Simulation summary

| crystal | symmetry | functional | result |
|---|---|---|---|
| Ge4 Ir1 Pt3 Y2 | P-4m2 | DFT (r2SCAN) | electric field gradient Vzz at Y 3.45 ×10²¹ V/m²; asymmetry parameter η of the Y EFG tensor 0.16 |
| Ni2 Pt1 Zr1 | P4/mmm | DFT (r2SCAN) | electric field gradient Vzz at Zr 2.72 ×10²¹ V/m²; asymmetry parameter η of the Zr EFG tensor 0.00; magnitude of e²qQ/h at the Zr site 11.6 MHz; highest Zr NQR frequency 3.48 MHz; electric field gradient Vzz at Ni 2.86 ×10²¹ V/m²; asymmetry parameter η of the Ni EFG tensor 0.98 |
| Ag3TeI | R3 | r²SCAN+rVV10 | electric field gradient Vzz at Ag -8.28 ×10²¹ V/m²; asymmetry parameter η of the Ag EFG tensor 0.39; electric field gradient Vzz at Te 15.6 ×10²¹ V/m²; asymmetry parameter η of the Te EFG tensor 0.00; electric field gradient Vzz at I 0.36 ×10²¹ V/m²; asymmetry parameter η of the I EFG tensor 0.00 |
| Cu1 Rb1 S4 W1 | P2_1/m | r²SCAN+rVV10 | electric field gradient Vzz at Rb -0.89 ×10²¹ V/m²; asymmetry parameter η of the Rb EFG tensor 0.24; magnitude of e²qQ/h at the Rb site 2.88 MHz; highest Rb NQR frequency 1.45 MHz; electric field gradient Vzz at Cu -1.65 ×10²¹ V/m²; asymmetry parameter η of the Cu EFG tensor 0.26 |